Simulation summary

| Formula | Space group | Method | Remark | ΔEf [eV per atom] |
|---|---|---|---|---|
| ZrSiC2 | Pmm2 | LDA | doubtful: it includes the strain energy of another functional's geometry | 0.4 |
| Ba2S5Y2 | Ima2 | PBEsol | - | -2.1 |
| Al2GaInN3P | Ima2 | r2SCAN | - | -0.7 |
| InLu2Si2 | Immm | LDA | doubtful: it includes the strain energy of another functional's geometry | -0.6 |
| Au2GdGe2 | I4/mmm | PET-OMat-S (machine-learned potential) | - | -0.5 |
| AuPt5 | Cmmm | PBEsol | - | 0.0 |
| Ag3Mg4 | I4/mmm | OFR2 | doubtful: it includes the strain energy of another functional's geometry | -0.2 |
| Al3NbRu4 | P4/mmm | AM05 | - | -0.6 |
| AgInSn5 | P4/mmm | r2SCAN+SOC | doubtful: it includes the strain energy of another functional's geometry | 0.2 |
| Co2Nb3Si4V | C2 | PET-OMat-S (machine-learned potential) | - | -0.6 |
| Fe2Mn2Ni3Pd | C2/m | r2SCAN | - | -0.1 |
| CuMgP | P4/nmm | HSE06 | - | -0.5 |
| Pd2YZn | Pmma | LAK | doubtful: it includes the strain energy of another functional's geometry | -0.6 |
| As2CuZr2 | P63/mmc | MS-PBEl | - | -0.9 |
| LiNa2SbSe4 | I-4 | WC | doubtful: it includes the strain energy of another functional's geometry | -0.7 |
| BrINa2 | P4/mmm | RPA@r2SCAN | doubtful: it includes the strain energy of another functional's geometry | -1.8 |
| VCoGe | P-43m | LDA | doubtful: it includes the strain energy of another functional's geometry | -0.2 |
| Sc4AsO4 | I4/m | MS1 | doubtful: it includes the strain energy of another functional's geometry | -2.9 |
| Hf4MoIr3 | I4/mmm | r2SCAN | - | -0.9 |
| AgAu4La | F-43m | PET-OMat-S (machine-learned potential) | - | -0.5 |
| CsMo2O8Sc | P-3m1 | HSE06 | - | -2.5 |
| Ta5Te2 | I4/mmm | r2SCAN+D3(BJ) | - | -0.2 |
| CrNi6P | P4/mmm | r2SCAN | - | -0.1 |
| As2In2Sr | R-3m | HSE06 | doubtful: it includes the strain energy of another functional's geometry | -0.7 |